Task: estimate the transition-state theory on r2SCAN+rVV10 result for the reaction SiMe2(nOct)(NMe2) → SiMe2(nOct)* + NMe2* (SiMe2(nOct)(NMe2) = (dimethylamino)dimethyl(octyl)silane) on amorphous HfO2 with 6.7 OH per nm² (2.39 nm² cell, gas at 10 Pa) (remark: this method missed its lab check on sticking probabilities; includes a rearrangement of the surface; one patch of a glass that a learned potential made; other bonds change too; the product can fall back, so it assumes a further step that takes 1 s; with estimated vibrations).
Answer: log10 of the site-normalized net reaction rate in s⁻¹ at 150 °C, with competing channels neglected -12.2, log10 of the site-normalized net reaction rate in s⁻¹ at 250 °C, with competing channels neglected -10.6, log10 of the site-normalized net reaction rate in s⁻¹ at 350 °C, with competing channels neglected -11.6 and log10 of the site-normalized net reaction rate in s⁻¹ at 450 °C, with competing channels neglected -12.6

Task: estimate the transition-state theory on r2SCAN+rVV10 result for the reaction CoCp(CO)2 → Co(C5H5)(CO)* + CO* (CoCp(CO)2 = dicarbonyl(cyclopentadienyl)cobalt) at a full inhibitor layer of butanethiol (bound by BuSH → C4H9S* + ½ H2; 6.1 per nm²), less one molecule per cell, on bare Cu(111) surface (1.48 nm² supercell, gas pressure 10 Pa) (remark: not checked against measurements; the product can fall back, so it assumes a further step that takes 1 s; the top may be a constrained point on the way into the layer; with estimated vibrations).
Answer: log10 of the site-normalized net reaction rate in s⁻¹ at 150 °C, with competing channels neglected -24.1, log10 of the site-normalized net reaction rate in s⁻¹ at 250 °C, with competing channels neglected -22.0 and log10 of the site-normalized net reaction rate in s⁻¹ at 350 °C, with competing channels neglected -20.6

Task: estimate the transition-state theory on r2SCAN+rVV10 result for the reaction HfCp(OMe)3 → C8H13HfO3* + H* (by C-H scission; HfCp(OMe)3 = (cyclopentadienyl)trimethoxohafnium) at a full inhibitor layer of aniline (bound by aniline → C6H6N* + ½ H2; 2.7 per nm²) on bare W(110) (1.48 nm² cell, gas at 10 Pa) (remark: not checked against measurements; assumes that the H is carried off; with estimated vibrations).
Answer: log10 of the site-normalized net reaction rate in s⁻¹ at 150 °C, with competing channels neglected -7.4, log10 of the site-normalized net reaction rate in s⁻¹ at 250 °C, with competing channels neglected -7.4 and log10 of the site-normalized net reaction rate in s⁻¹ at 350 °C, with competing channels neglected -7.4

Q: What does transition-state theory on rev-vdW-DF2//r2SCAN+rVV10 give for the reaction O-H* + Ni(dmap)2 → O-Ni(dmap)* + Hdmap (Ni(dmap)2 = bis(1-dimethylamino-2-propoxo)nickel) at a full inhibitor layer of (dimethylamino)trimethylsilane (bound by SiMe3(NMe2) + H* → SiC3H9* + C2H7N; 0.7 per nm²) on methylated a-SiO₂ representing SiOCH, with surface densities of 2.8 nm⁻² for Si-CH₃ and 1.4 nm⁻² for OH (1.45 nm² supercell, gas pressure 10 Pa) (remark: not checked against measurements; an unconfirmed saddle; one patch of a glass that a learned potential made; the slab may have a lower form; with estimated vibrations)?
A: The log10 of the site-normalized net reaction rate in s⁻¹ at 150 °C, with competing channels neglected is -8.2, the log10 of the site-normalized net reaction rate in s⁻¹ at 250 °C, with competing channels neglected is -5.7 and the log10 of the site-normalized net reaction rate in s⁻¹ at 350 °C, with competing channels neglected is -4.6.

Q: What does transition-state theory on optB88-vdW//r2SCAN+rVV10 give for the reaction Ru(cymene)(chd) → Ru(cymene)* + chd* (Ru(cymene)(chd) = (1,3-cyclohexadiene)(p-cymene)ruthenium) at a full inhibitor layer of butanethiol (bound by BuSH → C4H9S* + ½ H2; 5.6 per nm²), less one molecule per cell, on bare TiN(100) (1.78 nm² cell, gas at 10 Pa) (remark: not checked against measurements; from a constrained structure, not a true saddle; the final products' energy is unknown; the reference layer relaxed to a lower form; with estimated vibrations)?
A: The log10 of the site-normalized net reaction rate in s⁻¹ at 150 °C, with competing channels neglected is -96.1, the log10 of the site-normalized net reaction rate in s⁻¹ at 250 °C, with competing channels neglected is -78.3 and the log10 of the site-normalized net reaction rate in s⁻¹ at 350 °C, with competing channels neglected is -66.1.

Task: estimate the transition-state theory on r2SCAN+rVV10 result for the reaction C6H15O3Si* → C6H14O3Si + H* at a full inhibitor layer of trimethoxy(propyl)silane (bound by Si(nPr)(OMe)3 → SiC6H15O3* + ½ H2; 1.9 per nm²) on bare Ru(0001) (1.57 nm² cell) (remark: this method missed its lab check on layers' densities and losses; faster ways of decomposing weren't searched; the loss may only thin the layer).
Answer: log10 of the site-normalized net reaction rate in s⁻¹ at 150 °C, with competing channels neglected -3.8, log10 of the site-normalized net reaction rate in s⁻¹ at 250 °C, with competing channels neglected 1.1, log10 of the site-normalized net reaction rate in s⁻¹ at 350 °C, with competing channels neglected 4.4 and log10 of the site-normalized net reaction rate in s⁻¹ at 450 °C, with competing channels neglected 6.7